Task: estimate the PBEsol ΔSCF on r²SCAN+rVV10 geometries result for a surface Ti atom (bonded to 5 N, and to O of the adsorbate; 0.1 Å below the adsorbate-free surface's top heavy atom) beside intact adsorbed EtCOOH on pristine TiN (100) facet (surface coverage 0.86 nm⁻²) (remark: its lab check passed, but had no case like this; its calibration, in a metal, may not carry over; at best metastable, as a reacted form is lower).
Answer: Ti 2p3/2 BE (vs. EF, one-point calibration to experiment) 454.91 eV

Q: What does RPBE ΔSCF on r²SCAN+rVV10 geometries give for a surface Ti atom (bonded to 10 Si, and to Ru of the adsorbate; 2.1 Å below the adsorbate-free surface's top heavy atom) beside reacted RuO4 (split into O3Ru (on Si and Ti) and O (on Si and Ti)) on clean C54-TiSi2(001) (surface coverage 0.64 nm⁻²) (remark: its lab check passed, but had no case like this; the thin slab distorts; the surface is metastable, as it has a lower form; its calibration, in a metal, may not carry over; other products may be lower)?
A: The Ti 2p3/2 BE (vs. EF, one-point calibration to experiment) is 453.71 eV.

Task: estimate the PBEsol ΔSCF on r²SCAN+rVV10 geometries result for a surface Ti atom (bonded to 5 O, and to O of the adsorbate; 0.7 Å below the adsorbate-free surface's top heavy atom; one of 2 alike) beside reacted hexafluoroacetylacetone (enol) (split into C5HF6O2 (on Ti) and H (on O)) on bare, unpassivated (101) surface of the anatase polymorph of TiO2 (surface coverage 0.86 nm⁻²) (remark: its lab check passed, but had no case like this; its calibration, in a metal, may not carry over; other products may be lower; less sure, as electrons probably drifted into a level that the hole pulls down; less sure for a transition metal in a compound).
Answer: Ti 2p3/2 XPS peak position on a binding-energy scale zeroed at the adsorbate-free surface's vacuum level and calibrated with one measured line 462.94 eV

Task: estimate the LAK ΔSCF on r²SCAN geometries result for a Ti atom (bonded to 2 O at 1.93 to 2.21 Å and 4 N at 2.02 to 2.25 Å; bonded to the added O; in the electrode's outer plane) at O on N's site (in the electrode's outer plane) in a stack of m-HfO2(010) with TiN(001) top and bottom electrodes and 3.7 additional O atoms per nm² (remark: atoms' shifts narrowly missed their lab check; one small model of the interface).
Answer: Ti 2p3/2 BE (vs. EF, calibrated to one measured line) 455.81 eV and Ti 2p XPS chemical shift from the mean line of the electrode interior in the defect-free stack 0.98 eV

Q: What does PBEsol ΔSCF on r²SCAN geometries give for the mean line of the regular Ti atoms inside the electrode in a stack of amorphous ZrO2 between TiN(001) electrodes with 5.2 more O per nm² (remark: one small model of the interface)?
A: The Ti 2p3/2 BE (vs. EF, calibrated to one measured line) is 455.53 eV.

Task: estimate the PBEsol ΔSCF on r²SCAN+rVV10 geometries result for a Ti atom (in C8H25N4Ti, which has no bond to the surface; bonded to 4 N) of reacted Ti(NMe2)4 (turned into C8H25N4Ti (with H from the slab, with no bond to the surface)) on Ru(0001), with a full layer of H in fcc hollows (coverage 0.99 per nm²) (remark: its lab check passed, but had no case like this; its calibration, in a metal, may not carry over; other products may be lower; a charge-transfer final state, so the main line may lie higher; less sure for a transition metal in a compound).
Answer: Ti 2p3/2 BE (vs. EF, one-point calibration to experiment) 455.46 eV

Q: What does PBEsol ΔSCF on r²SCAN+rVV10 geometries give for a Ti atom (bonded to 4 Br, and to Ni of the surface) of intact adsorbed TiBr4 on bare NiAl(110) (coverage 1.08 per nm²) (remark: its lab check passed, but had no case like this; its calibration, in a metal, may not carry over; less sure for a transition metal in a compound)?
A: The Ti 2p3/2 BE (vs. EF, one-point calibration to experiment) is 454.89 eV.

Task: estimate the PBEsol ΔSCF on r²SCAN geometries result for a Ti atom (bonded to 1 O at 1.80 Å and 5 N at 2.13 to 2.35 Å; in the electrode's outer plane) in a stack of TiN(001)/a-Ta2O5/TiN(001) stack with 5.2 extra O atoms per nm² (remark: atoms' shifts narrowly missed their lab check; one small model of the interface).
Answer: Ti 2p3/2 BE (vs. EF, calibrated to one measured line) 456.37 eV, Ti 2p core-level shift (CLS) with respect to the mean line inside the electrode 0.87 eV, initial-state shift ΔEB of the Ti 2p level relative to its mean in the interior of the electrode 0.57 eV and final-state contribution to the Ti 2p core-level shift relative to the mean line inside the electrode 0.30 eV